Simulation summary

Compound  Symmetry  System  Method  avg. NN distance rNN [Å]  Height difference Δz between the highest and lowest atoms [Å]  Average interlayer distance d [Å]
SnHgSeTe  R3m, #160  freestanding sheet, 2-layer  PBE+D3(BJ)  2.785  13.12  7.985